DFT results

- the aqueous cleavage of the Si-Cl bond of SiH3-Cl by water (helped by HF), 3 further explicit waters, etchant at 1 mol/L, associative path: B3LYP-D4/C-PCM (remark: this method missed its lab check) rise in G at 25 °C evaluated between the same two points as the ωB97M-V barrier 34.8 kJ/mol
- the aqueous cleavage of the Hf-O bond of Hf(OH)3-OSi(OH)3 (a cluster model of a silicate of Hf) by F⁻, 3 further explicit waters, etchant at 1 mol/L, a path on which the metal first binds the new group: B3LYP-D4/C-PCM (remark: this method missed its lab check; the metal has fewer neighbors than in many solids, so may react far more easily than its film; the metal may hold too few waters; ωB97M-V's barriers on metals are below measured ones; forms with a further bridge, which can be much lower, were left out) rise in G at 25 °C evaluated between the same two points as the ωB97M-V barrier 44.5 kJ/mol